Simulation summary

## Ca3Ga2O12Si3 (Ia-3d, #230)
r2SCAN meta-GGA results
mean electron mass: 0.45 electron masses

## BiI6MnRb (P312, #149)
r²SCAN+U+rVV10 results
nearest neighbours (Mn–I): 2.92 Å
nearest neighbours (Bi–I): 3.08 Å
nearest neighbours (Rb–I): 3.57 Å

## Hf6NbRh5 (Immm, #71)
r2SCAN meta-GGA results
volume: 17.4 Å³ per atom

## LuO7Rb3Si2 (P63/mmc, #194)
r2SCAN meta-GGA results
distance to the next valence band: 0.00 eV